Calculated properties

HSE06 predicts that a regular Si-N bond near the interface of Si2N2O on Si(001) (2.2 Å into the amorphous Si2N2O from interface 1, total charge 0, reaction: Si-N + HF → Si-F + H-N) (remark: one path at one site in one model; the bonds that change differ from those named; may include a change elsewhere in the stack; more than one step, with one saddle converged; not checked against measurements) has an energy of the transition state relative to the neutral site alone and HF in the gas of 1.60 eV.

HISS predicts that a regular Ge-O bond near the interface of GeO2 on Ge(001) (1.4 Å into the amorphous GeO2 from interface 1, total charge 0, reaction: Ge-O + HF → Ge-F + H-O) (remark: one path at one site in one model; may include a change elsewhere in the stack; not checked against measurements) has an energy of the transition state relative to the neutral site alone and HF in the gas of 0.49 eV and an energy of the final state relative to the neutral site alone and HF in the gas of -0.24 eV.

r2SCAN+rVV10 gives an O vacancy near the interface of HfO2/SiO2 on the (001) surface of Si (2.6 Å into the amorphous SiO2 from interface 1, the upper (001) face of Si against SiO2, total charge 0, reaction: among the atoms of Si-Si + HF, a step that breaks F-H and forms Hf-O, O-Hf, Si-H and Si-F) (remark: one path at one site in one model; a more direct path may be much lower; not checked against measurements) an energy of the transition state relative to the neutral site alone and HF in the gas of 0.76 eV.

r2SCAN predicts that oxygen vacancy near the a-SiO2/a-InGaZnO4 interface (5.9 Å into the amorphous SiO2 from interface 2, total charge 0, reaction: Si-Si + HF → Si-F + H-Si) (remark: one path at one site in one model; may include a change elsewhere in the stack; not checked against measurements) has an energy of the transition state relative to the neutral site alone and HF in the gas of 1.28 eV and an energy of the final state relative to the neutral site alone and HF in the gas of -0.78 eV.

r2SCAN predicts that intact Zn–O bond near the amorphous HfO2/amorphous In3GaZn2O8 interface (0.9 Å into the amorphous HfO2 from interface 1, total charge 0, reaction: among the atoms of Zn-O + HF, a step that breaks O-H and Hf-O and forms Zn-O, O-Hf and O-H) (remark: one path at one site in one model; a more direct path may be much lower; more than one step, with one saddle converged; not checked against measurements) has an energy of the transition state relative to the neutral site alone and HF in the gas of 0.21 eV.

HISS predicts that an O vacancy near the interface of SiO2 on Si0.75Ge0.25(001) strained to Si (0.9 Å into the Si0.75Ge0.25 from interface 1, total charge 0, reaction: Si-Si + HF → Si-F + H-Si) (remark: one path at one site in one model; not checked against measurements) has an energy of the transition state relative to the neutral site alone and HF in the gas of 1.00 eV and an energy of the final state relative to the neutral site alone and HF in the gas of -1.67 eV.

HSE06 predicts that intact In–O bond near the amorphous Al2O3/amorphous InGaZn4O7 interface (2.0 Å into the amorphous InGaZn4O7 from interface 2, total charge 0, reaction: among the atoms of In-O + HF, a step that breaks In-O, Zn-F, Zn-O, Zn-O, O-H and Al-O and forms In-F, Zn-O, Zn-O, Zn-F, O-Al, Al-O and O-H) (remark: one path at one site in one model; a more direct path may be much lower; not checked against measurements) has an energy of the transition state relative to the neutral site alone and HF in the gas of 0.62 eV.

RPBE predicts that a regular Al-O bond near the interface of Al2O3 on GaN(0001) (1.6 Å into the amorphous Al2O3 from interface 1, the Ga face, (0001), of GaN against Al2O3, total charge 0, reaction: among the atoms of Al-O + HF, a step that breaks O-Al, Al-O and O-Al and forms Ga-O, O-Al, O-Al, O-Al, Al-O and Al-F) (remark: one path at one site in one model; a more direct path may be much lower; not checked against measurements) has an energy of the transition state relative to the neutral site alone and HF in the gas of 2.21 eV.

r2SCAN+rVV10 predicts that intact Al–O bond near the amorphous Al2O3/amorphous InGaZnO4 interface (0.3 Å into the amorphous InGaZnO4 from interface 1, total charge 0, reaction: among the atoms of Al-O + HF, a step that breaks In-O, In-O, In-O, In-O, In-O, O-Al and O-H and forms In-F, In-O, In-O, In-O, In-O, O-Al and O-H) (remark: one path at one site in one model; a more direct path may be much lower; may include a change elsewhere in the stack; not checked against measurements) has an energy of the transition state relative to the neutral site alone and HF in the gas of 0.71 eV.

r2SCAN+rVV10 predicts that intact Al–O bond near the amorphous Al2O3/amorphous In3GaZn2O8 interface (2.8 Å into the amorphous Al2O3 from interface 2, total charge 0, reaction: among the atoms of Al-O + HF, a step that breaks O-Al, Al-O, Al-O and O-H and forms Al-O, Al-O and O-H) (remark: one path at one site in one model; a more direct path may be much lower; an end point may not be fully relaxed; more than one step, with one saddle converged; not checked against measurements) has an energy of the transition state relative to the neutral site alone and HF in the gas of 0.11 eV.

HSE06 predicts that near-interface O vacancy in SiO2/Si(001) (0.0 Å into the Si from interface 1, total charge 0, reaction: Si-Si + HF → Si-F + H-Si) (remark: one path at one site in one model; an end point may not be fully relaxed; more than one step, with one saddle converged; not checked against measurements) has an energy of the transition state relative to the neutral site alone and HF in the gas of 1.66 eV.

HSE06 predicts that intact Si–O bond near the amorphous HfO2/amorphous SiO2 interface (1.3 Å into the amorphous SiO2 from interface 1, total charge 0, reaction: Si-O + HF → Si-F + H-O) (remark: one path at one site in one model; an end point may not be fully relaxed; more than one step, with one saddle converged; not checked against measurements) has an energy of the transition state relative to the neutral site alone and HF in the gas of 1.44 eV.